First-principles data

trigonal GST147, Ge-site Mn, 1/4 substitution by r²SCAN+rVV10 => ΔE_sub -0.98 eV
ordered Ga0.5Al0.5P (No. 5), neutral P-on-Ga antisite defect (site 1 of 4), 32-atom simulation cell, with respect to the elemental phases by HSE06 (remark: doubtful: it includes the strain energy of another functional's geometry) => E_form 3.26 eV
Zr3NiCu2Al3 (No. 157), Cu-site Zn, 1/6 substitution by r²SCAN+rVV10 => ΔE_sub -0.19 eV
Mg3LaAl8 (No. 156), Al-site Ge (site 1 of 4), with 12.5% germanium by r²SCAN (remark: doubtful: the k-mesh, or the interpolation on it, may be too coarse) => lattice constant a 5.590 Å, c lattice constant 8.654 Å, average distance from the dopant site to its 6 nearest neighbors 2.685 Å
Ca3V2O8 (C2/m), Pt substituting for V, 1 in 8 by HSE06 => lattice constant a 9.926 Å, b 5.572 Å, c lattice constant 6.794 Å, average distance from the dopant site to its 4 nearest neighbors 1.856 Å, ΔV_atom/V_atom 0.637 %
HfNiGe (No. 62), (010) slab, 9.6-Å-thick slab by r²SCAN => workfunction 4.40 eV
CaY2Au2ZnIn3 (Imm2) by r²SCAN => V/N 22.8 Å³ per atom
Au8AgZn6, (0001) film, approximately 11 Å thick, indexed in the ordered unit cell, with Pd on the outermost Au sites by r²SCAN (remark: doubtful) => average DOS within approximately ±0.2 eV of the Fermi level 0.339 states/eV per atom
SrLaGa2 (No. 11), (010) slab, 6.5-Å-thick slab by HSE06 => theoretical band gap E_g 0.00 eV
BaMgAl2Si (Imm2), (010) surface, 9.2 Å film by r²SCAN+D3(BJ) (remark: doubtful: it includes the strain energy of another functional's geometry) => surface energy 1.06 J m⁻²
wurtzite gallium mononitride, N-site Cl, with 12.5% chlorine by r²SCAN => lattice constant a 3.280 Å, c lattice constant 5.404 Å, average distance from the dopant site to its 4 nearest neighbors 2.475 Å, ΔV_atom/V_atom 10.75 %
Nb2MoReS8 (Imm2), Cl substituting for S (site 3 of 4), 1 in 16 by GFN1-xTB (tight binding) (remark: doubtful: the average over energy may be far from the value at the Fermi level itself, and can even change the other way) => average DOS within approximately ±0.4 eV of the Fermi level 0.614 states/eV per atom
CsBr (P63/mmc), (10-10) surface, 12.9 Å film by WC (remark: doubtful: it includes the strain energy of another functional's geometry) => surface energy 0.14 J m⁻²
CaIn2SnBi2 (No. 26) by PBEsol => compression modulus 37 GPa
ordered PtS0.75SeTe0.25 (No. 1), S-site N (site 2 of 3), 1/6 substitution by r²SCAN+D3(BJ) => lattice constant a 3.672 Å, b 6.346 Å, c lattice constant 10.94 Å, average distance from the dopant site to its 3 nearest neighbors 2.206 Å, ΔV_atom/V_atom -3.607 %
Ba2ScSnO6 (Fm-3m), neutral Ba vacancy, 30-atom cell, from the pure elements by HSE06 (remark: doubtful: it includes the strain energy of another functional's geometry) => E_form 11.19 eV
Fe3PtNi2, (110) film, ca. 7 Å thick, in the ordered crystal's own setting by HISS (remark: doubtful) => workfunction 4.41 eV
SnSi6 (C2/m), neutral Sn vacancy, 42-atom cell, Sn-rich by PBEsol (remark: doubtful) => E_form 1.72 eV
Ba2AuSi (No. 160), neutral Au vacancy, 28-site supercell by HSE06 => average DOS within approximately ±0.4 eV of the Fermi level 0.551 states/eV per atom
monoclinic tungsten diphosphide, W-site Ag, with 6.25% silver by HSE06 => average DOS within approximately ±0.4 eV of the Fermi level 0.208 states/eV per atom
TaIrNi4 (No. 216) by HSE06 => compression modulus 275 GPa
W2RuNi2Si4 (No. 156), (11-20) slab, 7.8-Å-thick slab by HSE06 (remark: doubtful: it includes the strain energy of another functional's geometry) => surface energy 1.98 J m⁻²
copper trifluoride (No. 12), sheet, 2-layer by r²SCAN+D3(BJ) => electron affinity 8.45 eV
HfNiP (P63/mmc), (11-20) surface, 7.4 Å film by MS-PBEl => workfunction 3.88 eV
AgZn2AlS4 (No. 121), Al-site Ga, 1/4 substitution by HISS => theoretical width of the largest electronic gap close to E_F 3.530 eV, theoretical gap between the highest occupied and lowest unoccupied levels 3.530 eV
AlGa3Te2SSe (Cm) by rev-vdW-DF2 => V/N 27.2 Å³ per atom
PtIn2 (Fm-3m), Rh substituting for In, 1 in 16 by rev-vdW-DF2 (remark: doubtful) => ΔE_sub 0.97 eV
PtNi2Si3 (R3m), Sn substituting for Si (site 1 of 3), 1 in 12 by r²SCAN => average DOS within approximately ±0.4 eV of the Fermi level 0.384 states/eV per atom
tetragonal caesium pertechnetate, (001) slab, 3.5-Å-thick slab by HLE16 => ionization energy 9.22 eV
dizirconium silicide (No. 140) by r²SCAN+SOC => average DOS within approximately ±0.4 eV of the Fermi level 0.522 states/eV per atom
ScInO3 (No. 148) by r²SCAN => enthalpy of formation -2.76 eV/atom
Al2V2O7 (No. 15), (001) slab, 14.5-Å-thick slab by LDA+U => maximum site-projected spin moment 1.076 μB